Computed values

We ran DFT-HSE06 on neutral V$_{\mathrm{O}}$ in BaGa$_{2}$As$_{2}$O$_{7}$ (R32, #155) (in the oxygen-rich limit) and found that its E$_{form}$ is 3.13 eV.
When neutral V$_{\mathrm{Cu}}$ in SrCu$_{2}$GeSe$_{4}$ (Ama2, #40) (in the copper-rich limit) is calculated with DFT-r2SCAN, the E$_{form}$ is 0.14 eV.
When a neutral Y vacancy in Y3Mg (P63/mmc) (Y-rich) is calculated with DFT-r2SCAN, the E$_{form}$ is 1.48 eV.
We ran r2SCAN+rVV10 on neutral V$_{\mathrm{Ag}}$ in AgMg$_{2}$GaTe$_{4}$ (I-42m, #121) (in the silver-rich limit) and found that its E$_{form}$ is 1.05 eV.